Computed values

[rev-vdW-DF2//r2SCAN+rVV10] SiO2(101) (α-cristobalite, 4.9 single silanols/nm²), reaction O-Si(SiCl3)Cl2* + NH3 → O-SiCl2(NH2)* + SiHCl3 (co-reactant's ligand exchange; following O-H* + Si2Cl6 → O-Si(SiCl3)Cl2* + HCl; the grafted Si is bonded to one O of the surface; SiCl3 = trichlorosilyl), periodic cell with a 1.63 nm² cross section (remark: r2SCAN+rVV10 missed its lab check on barriers): reaction barrier with respect to the adsorbed initial state = 1.02 eV, barrier height measured from the separated reactants = 0.39 eV, reverse barrier height measured from the adsorbed product state = 1.26 eV